DFT results

[r2SCAN+rVV10] Ir(111) with a terrace Cl density of 5.9 per nm², etch step *IrCl2 + *Cl → IrCl3(g) (the Ir is an adatom, and takes Cl from the terrace), 1.02 nm² cell: ΔE_ZPE for the activation barrier = -0.01 eV
[r2SCAN-D4//ωB97X-D3(BJ)] the gas-phase dissociation OsO3F2 → OsO2F2 + O (remark: not checked against measurements): BDE at 0 K = 4.14 eV
[PBE0-D3(BJ) on r2SCAN+rVV10 geometries] 7 at.% F-doped silica glass (SiOF) modeled as Si36F8O68, reaction Si-O + HCl → Si-Cl + H-O of one molecule with one Si-O bond, at the bond with the lowest transition state found (remark: barely checked against measurements; the glass is a bond-switching model; probably about 0.2 eV too low, to judge by coupled cluster on molecules): ΔE‡ relative to the molecule's lowest minimum beside the bond = 1.33 eV
[PBE0-D3(BJ)/SMD//B3LYP-D4 with no outer waters] aqueous conversion of [Zn(C2H2O2S)(H2O)4] (octahedral, singlet, ligand bound by 1 carboxyl O and 1 thiol S) to [Zn(C2H2O2S)(H2O)3] (trigonal bipyramidal, singlet, ligand bound by 1 carboxyl O and 1 thiol S), balanced by liquid water; ligand, in any protonation state: thioglycolate (remark: not checked against measurements): standard Gibbs free energy change at 25 °C = -13.4 kJ/mol
[ωB97M-V//ωB97X-D3(BJ)] silylation channel of the gas-phase TiBr4 + SiH2Cl2 reaction leading to Ti(SiHCl2)Br3 + HBr (remark: not checked against measurements): H(TS) − H(separated reactants) at 298 K on the singlet (S = 0) surface = 192.2 kJ/mol
[r2SCAN with HSE06 band edges] cuprite (copper(I) oxide), gold-on-copper substitution, with the pure elements as reservoirs (remark: not checked against measurements): ΔHf (EF = E_VBM + Eg/2) = 0.77 eV, favored charge state for the Fermi level at the gap center = 0.00 e
[one-shot HSE06 on r2SCAN+rVV10 orbitals and geometries] a free-standing (100) film of 8 cation layers cut from body-centred tetragonal (P42/mnm) ZnO, indexed on a 5.5 × 5.5 × 3.3 Å cell, bare (remark: not checked against measurements): specific surface energy (mean of both faces) = 0.67 J/m², E − E_bulk(wurtzite, P63mc) = 143.8 meV per cation, energy of the crystal that it was cut from relative to the bulk wurtzite (P63mc) phase = 50.7 meV per cation
[r2SCAN on r2SCAN+rVV10 geometries] α-cristobalite SiO2(101) with 4.9 Q³ silanols/nm², C atom (in a molecule with no bond to the surface; bonded to 3 H and C) of intact adsorbed SiMe3(OEt), coverage 0.61 per nm²: C Bader charge (ground state) = -0.01 e, final-state Bader charge of C, including the core-hole charge = -1.11 e, number of electrons gained by the adsorbate on core-hole formation from Bader analysis, which overestimates the charge transfer = 0.04
[r2SCAN with spin–orbit coupling + Boltzmann transport with a constant relaxation time] Ni3Ti-type Pt3Zr, r2SCAN structure (remark: the same calculation in r2SCAN missed its lab check on Hall coefficients for a constant mean free path; a component's sign depends on the scattering that is assumed; so anisotropic that a polycrystal's value can lie far from the mean): ordinary low-field Hall coefficient RH for B ∥ a at 295 K (negative for electrons) = 29.2 ×10⁻¹⁰ m³/C, ordinary Hall resistivity per unit field ρH/B at 295 K for weak B along c (negative for electron-like conduction) = 85.9 ×10⁻¹⁰ m³/C, ordinary RH at 295 K (low-field limit, directional average, negative if electron-like) = 48.1 ×10⁻¹⁰ m³/C
[rev-vdW-DF2] pseudomorphic Co film on the bare Ti-terminated TiN(111) surface (remark: the same calculation in r2SCAN+rVV10 missed its lab check on wetting; the slab's magnetism may be an artefact): energy cost per film atom of growing monolayer 1 from strain-free bulk metal (negative when wetting is favoured) = 0.15 eV, formation energy per atom of monolayer 2 relative to the unstrained bulk metal = 0.65 eV, formation energy per atom of monolayer 3 relative to the unstrained bulk metal = 0.53 eV, γ(1 ML/substrate) − γ(bare substrate), with μ_metal = E_bulk = 0.32 J/m², monolayer binding energy per adatom, relative to atoms in vacuum, for the first ML (> 0 if bound) = 5.02 eV
[DFT (r2SCAN)] GaN (space group P6_3mc) doped with 9.2×10²⁰ cm⁻³ of Si replacing 2.08% of the N atoms, periodic array of neutral dopants, at the undoped r2SCAN lattice, no spin-orbit coupling (remark: not checked against measurements): M_tot per dopant = 1 μB, local magnetic moment of Si = 0.18 μB, mag. moment on the atoms bonded to Si = 0.15 μB
[rev-vdW-DF2] Al(CH3CH(CH2)CH3)2(N(CH3)2) adsorbed on Al/Sc-terminated Al3Sc(111): shortest Al-Al bond length at the adsorbate/surface interface = 2.94 Å, shortest interfacial Al–Sc bond, adsorbate Al to surface Sc = 3.12 Å, shortest interfacial N–Sc bond, adsorbate N to surface Sc = 2.29 Å, d_max(Al-C) within the adsorbate = 2.03 Å, intra-adsorbate C–C bond length = 1.53 Å, Al–N bond distance in the adsorbate = 1.97 Å
[DFT (LDA)] rutile TiO2, (110) film at -1% biaxial strain, space group Cmmm (remark: not checked against measurements; its symmetry isn't settled): strain energy referenced to the fully relaxed, stress-free cell = 12.3 meV per formula unit, average in-plane stress (tensile positive) = -6.9 GPa
[optB88-vdW//r2SCAN+rVV10] a-Si3N4 with 4.3 NH2/nm² and 4.3 NH/nm², reaction N-H* + HfCp(NMe2)3 → N-Hf(C5H5)(NMe2)2* + HNMe2 (HfCp(NMe2)3 = (cyclopentadienyl)tris(dimethylamido)hafnium) at a full inhibitor layer of butylamine (bound by BuNH2 → C4H11N*; 1.7 per nm²), less one molecule per cell,, 1.16 nm² cell (remark: not checked against measurements; a spectator ligand has slipped on or left its metal; its edge-sharing tetrahedra may be unusually reactive; one patch of a glass that a learned potential made; the slab has a lower form): reaction energy to the adsorbed products, relative to the separated reactants = -1.20 eV
[r2SCAN+rVV10] W(110) with a terrace Cl density of 0.9 per nm², etch step *WOCl2 + *Cl → WOCl3(g) (the W is an adatom, and takes Cl from the terrace), 1.13 nm² cell (remark: not checked against measurements; a higher saddle may lie on the way): energy barrier = 1.14 eV, reverse reaction barrier with the products still adsorbed = 0.16 eV
[DFT (r2SCAN)] wurtzite ZnO with 25% Be on the cation sublattice, (0001) film at -1% biaxial strain, one quasi-random Zn36Be12O48 cell (remark: the same calculation in r2SCAN+rVV10 missed its lab check): high-frequency dielectric constant perpendicular to the c axis = 3.83, out-of-plane optical dielectric constant (parallel to c) = 3.94